Computed values

the protonolysis reaction NbF₃I₂(g) + HI(g) → NbF₂I₃(g) + HF(g) was studied in ωB97M-V//ωB97X-D3(BJ), where its Eckart transmission coefficient for the highest-energy transition state at 100 °C equals 1.6, its Eckart transmission coefficient for the highest-energy transition state at 200 °C equals 1.3, its Eckart transmission coefficient for the highest-energy transition state at 300 °C equals 1.2 and its Eckart transmission coefficient for the highest-energy transition state at 400 °C equals 1.2.
the gas-phase abstraction pathway from RhH(CO)₄ + Cl to Rh(CO)₄ + HCl was studied in ωB97M-V//ωB97X-D3(BJ), where its Eckart transmission coefficient for the highest-energy transition state at 100 °C equals 1, its Eckart transmission coefficient for the highest-energy transition state at 200 °C equals 1, its Eckart transmission coefficient for the highest-energy transition state at 300 °C equals 1 and its Eckart transmission coefficient for the highest-energy transition state at 400 °C equals 1.
Within ωB97M-V//ωB97X-D3(BJ), the bimolecular gas-phase abstraction step NH₂ + Si(OCH₃)₄ → NH₃ + Si(OCH₂)(OCH₃)₃ is found to have an Eckart transmission coefficient for the highest-energy transition state at 100 °C of 7.9, an Eckart transmission coefficient for the highest-energy transition state at 200 °C of 3.6, an Eckart transmission coefficient for the highest-energy transition state at 300 °C of 2.4 and an Eckart transmission coefficient for the highest-energy transition state at 400 °C of 1.9.
Within ωB97M-V//ωB97X-D3(BJ), the gas-phase silylation Sc(acac)3 + SiH4 → Sc(SiH3)(acac)2 + Hacac (Hacac: acetylacetone (enol), acac: acetylacetonate) is found to have an Eckart transmission coefficient for the highest-energy transition state at 100 °C of 1, an Eckart transmission coefficient for the highest-energy transition state at 200 °C of 1, an Eckart transmission coefficient for the highest-energy transition state at 300 °C of 1 and an Eckart transmission coefficient for the highest-energy transition state at 400 °C of 1.
Within ωB97M-V//ωB97X-D3(BJ), the silyl-transfer reaction Co(CH₂CHCH₂)(CO)₃ + Si₂Cl₆ → Co(SiCl₃)(CO)₃ + SiCl₃CH₂CHCH₂ in the gas phase is found to have an Eckart transmission coefficient for the highest-energy transition state at 100 °C of 1, an Eckart transmission coefficient for the highest-energy transition state at 200 °C of 1, an Eckart transmission coefficient for the highest-energy transition state at 300 °C of 1 and an Eckart transmission coefficient for the highest-energy transition state at 400 °C of 1.
Within ωB97M-V//ωB97X-D3(BJ), the vapor-phase conversion of ZrCl₄ to Zr(N(CH₃)₂)Cl₃ by protonolysis with HN(CH₃)₂ (byproduct HCl) is found to have an Eckart transmission coefficient for the highest-energy transition state at 100 °C of 0.93, an Eckart transmission coefficient for the highest-energy transition state at 200 °C of 0.94, an Eckart transmission coefficient for the highest-energy transition state at 300 °C of 0.95 and an Eckart transmission coefficient for the highest-energy transition state at 400 °C of 0.96.
Within ωB97M-V//ωB97X-D3(BJ), the gas-phase ligand exchange NiH(tmeda)Cl + BH3 → NiH2(tmeda) + BH2Cl (tmeda: tetramethylethylenediamine) is found to have an Eckart transmission coefficient κ at 100 °C (highest TS, triplet pathway) of 1, an Eckart transmission coefficient κ at 200 °C (highest TS, triplet pathway) of 1, an Eckart transmission coefficient κ at 300 °C (highest TS, triplet pathway) of 1 and an Eckart transmission coefficient κ at 400 °C (highest TS, triplet pathway) of 1.
the vapor-phase conversion of ZrCl₄ to Zr(CH₃C(O)O)Cl₃ by protonolysis with CH₃C(O)OH (byproduct HCl) was studied in ωB97M-V//ωB97X-D3(BJ), where its Eckart transmission coefficient for the highest-energy transition state at 100 °C equals 1, its Eckart transmission coefficient for the highest-energy transition state at 200 °C equals 1, its Eckart transmission coefficient for the highest-energy transition state at 300 °C equals 1 and its Eckart transmission coefficient for the highest-energy transition state at 400 °C equals 1.
the protonolysis reaction WO₂(CH₃O)Cl(g) + CH₃OH(g) → WO₂(CH₃O)₂(g) + HCl(g) was studied in ωB97M-V//ωB97X-D3(BJ), where its Eckart transmission coefficient for the highest-energy transition state at 100 °C equals 1.3, its Eckart transmission coefficient for the highest-energy transition state at 200 °C equals 1.2, its Eckart transmission coefficient for the highest-energy transition state at 300 °C equals 1.1 and its Eckart transmission coefficient for the highest-energy transition state at 400 °C equals 1.1.
the gas-phase protolysis Hf(N(CH3)2)3Cp + HI → Hf(N(CH3)2)3I + CpH was studied in ωB97M-V//ωB97X-D3(BJ), where its Eckart transmission coefficient for the highest-energy transition state at 100 °C equals 1, its Eckart transmission coefficient for the highest-energy transition state at 200 °C equals 1, its Eckart transmission coefficient for the highest-energy transition state at 300 °C equals 1 and its Eckart transmission coefficient for the highest-energy transition state at 400 °C equals 1.
Within ωB97M-V//ωB97X-D3(BJ), the gas-phase abstraction Co(EtCp)2 + OH → Co(cyclo[C(CHCH3)CHCHCHCH])(EtCp) + H2O is found to have an Eckart transmission coefficient for the highest-energy transition state at 100 °C of 1, an Eckart transmission coefficient for the highest-energy transition state at 200 °C of 1, an Eckart transmission coefficient for the highest-energy transition state at 300 °C of 1 and an Eckart transmission coefficient for the highest-energy transition state at 400 °C of 1.
Within ωB97M-V//ωB97X-D3(BJ), the gas-phase oxidative addition Ir(hfac)(CO)2 + N2H4 → Ir(hfac)(NH2)2(CO)2 (hfac: hexafluoroacetylacetonate) (remark: spin-contaminated) is found to have an Eckart transmission coefficient for the highest-energy transition state at 100 °C of 1.4, an Eckart transmission coefficient for the highest-energy transition state at 200 °C of 1.2, an Eckart transmission coefficient for the highest-energy transition state at 300 °C of 1.1 and an Eckart transmission coefficient for the highest-energy transition state at 400 °C of 1.1.
the gas-phase reaction Hf(MeCp)2(CH3)2 + SiH3OSiOSiH3 → Hf(Si(CH3)(OSiH3)2)(MeCp)2(CH3) (second reactant: a molecular model of a twofold Si, which is a silylene; surface modeled: silica) was studied in ωB97M-V//ωB97X-D3(BJ), where its Eckart transmission coefficient for the highest-energy transition state at 100 °C equals 1, its Eckart transmission coefficient for the highest-energy transition state at 200 °C equals 1, its Eckart transmission coefficient for the highest-energy transition state at 300 °C equals 1 and its Eckart transmission coefficient for the highest-energy transition state at 400 °C equals 1.
the gas-phase protolysis MoHCp(CO)3 + N2H4 → MoH(NH2NH)(CO)3 + CpH was studied in ωB97M-V//ωB97X-D3(BJ), where its Eckart transmission coefficient for the highest-energy transition state at 100 °C equals 1, its Eckart transmission coefficient for the highest-energy transition state at 200 °C equals 1, its Eckart transmission coefficient for the highest-energy transition state at 300 °C equals 1 and its Eckart transmission coefficient for the highest-energy transition state at 400 °C equals 1.
the gas-phase silylation Cu(dmap)2 + SiH2Cl2 → Cu(SiHCl2)(dmap) + Hdmap (Hdmap: 1-dimethylamino-2-propanol, dmap: 1-dimethylamino-2-propoxide) was studied in ωB97M-V//ωB97X-D3(BJ), where its Eckart transmission coefficient for the highest-energy transition state at 100 °C equals 1, its Eckart transmission coefficient for the highest-energy transition state at 200 °C equals 1, its Eckart transmission coefficient for the highest-energy transition state at 300 °C equals 1 and its Eckart transmission coefficient for the highest-energy transition state at 400 °C equals 1.
Within ωB97M-V//ωB97X-D3(BJ), the protonolysis reaction W(OH)F₅(g) + H₂O(g) → W(OH)₂F₄(g) + HF(g) is found to have an Eckart transmission coefficient for the highest-energy transition state at 100 °C of 1.1, an Eckart transmission coefficient for the highest-energy transition state at 200 °C of 1.1, an Eckart transmission coefficient for the highest-energy transition state at 300 °C of 1 and an Eckart transmission coefficient for the highest-energy transition state at 400 °C of 1.
Within ωB97M-V//ωB97X-D3(BJ), the protonolysis reaction TaH₂F₃(g) + H₂(g) → TaH₃F₂(g) + HF(g) is found to have an Eckart transmission coefficient for the highest-energy transition state at 100 °C of 1, an Eckart transmission coefficient for the highest-energy transition state at 200 °C of 1, an Eckart transmission coefficient for the highest-energy transition state at 300 °C of 1 and an Eckart transmission coefficient for the highest-energy transition state at 400 °C of 1.
the silyl-transfer reaction MoF₅ + SiHCl₃ → Mo(SiCl₃)F₄ + HF in the gas phase was studied in ωB97M-V//ωB97X-D3(BJ) (ωB97X-V for some structures), where its Eckart transmission coefficient for the highest-energy transition state at 100 °C equals 2, its Eckart transmission coefficient for the highest-energy transition state at 200 °C equals 1.5, its Eckart transmission coefficient for the highest-energy transition state at 300 °C equals 1.3 and its Eckart transmission coefficient for the highest-energy transition state at 400 °C equals 1.2.
the protonolysis reaction Zn(C₂H₅)(NH₂)(g) + NH₃(g) → Zn(NH₂)₂(g) + C₂H₆(g) was studied in ωB97M-V//ωB97X-D3(BJ), where its Eckart transmission coefficient for the highest-energy transition state at 100 °C equals 10, its Eckart transmission coefficient for the highest-energy transition state at 200 °C equals 3.4, its Eckart transmission coefficient for the highest-energy transition state at 300 °C equals 2.2 and its Eckart transmission coefficient for the highest-energy transition state at 400 °C equals 1.7.
Within ωB97M-V//ωB97X-D3(BJ), the protonolysis reaction SiI(OCH₃)₃(g) + HI(g) → SiI₂(OCH₃)₂(g) + CH₃OH(g) is found to have an Eckart transmission coefficient for the highest-energy transition state at 100 °C of 1, an Eckart transmission coefficient for the highest-energy transition state at 200 °C of 1, an Eckart transmission coefficient for the highest-energy transition state at 300 °C of 1 and an Eckart transmission coefficient for the highest-energy transition state at 400 °C of 1.
Within ωB97M-V//ωB97X-D3(BJ), the vapor-phase protolysis WO₂Cl₂ + HN(CH₃)₂ -> WO₂(N(CH₃)₂)Cl + HCl is found to have an Eckart transmission coefficient for the highest-energy transition state at 100 °C of 1.1, an Eckart transmission coefficient for the highest-energy transition state at 200 °C of 1.1, an Eckart transmission coefficient for the highest-energy transition state at 300 °C of 1 and an Eckart transmission coefficient for the highest-energy transition state at 400 °C of 1.
Within ωB97M-V//ωB97X-D3(BJ), the gas-phase reaction Mo(N(CH3)2)4 + Si(NH2)4 → Mo(NHSi(NH2)3)(N(CH3)2)3 + HN(CH3)2 (second reactant: a molecular model of an amino group; surface modeled: silicon nitride) (remark: another of the model's groups binds in the highest saddle, which may lie too low) is found to have an Eckart transmission coefficient for the highest-energy transition state at 100 °C of 2.2, an Eckart transmission coefficient for the highest-energy transition state at 200 °C of 1.6, an Eckart transmission coefficient for the highest-energy transition state at 300 °C of 1.4 and an Eckart transmission coefficient for the highest-energy transition state at 400 °C of 1.3.
Within ωB97M-V//ωB97X-D3(BJ), the gas-phase oxidative addition of N₂H₄ to Rh(CH₂CHCH₂)(CO) to form Rh(CH₂CHCH₂)(NH₂)₂(CO) (remark: spin-contaminated) is found to have an Eckart transmission coefficient for the highest-energy transition state at 100 °C of 1.7, an Eckart transmission coefficient for the highest-energy transition state at 200 °C of 1.4, an Eckart transmission coefficient for the highest-energy transition state at 300 °C of 1.2 and an Eckart transmission coefficient for the highest-energy transition state at 400 °C of 1.2.
Within ωB97M-V//ωB97X-D3(BJ), the vapor-phase ligand metathesis of SiH₂I₂ with SiF₄ giving SiHFI₂ and SiHF₃ is found to have an Eckart transmission coefficient for the highest-energy transition state at 100 °C of 1, an Eckart transmission coefficient for the highest-energy transition state at 200 °C of 1, an Eckart transmission coefficient for the highest-energy transition state at 300 °C of 1 and an Eckart transmission coefficient for the highest-energy transition state at 400 °C of 1.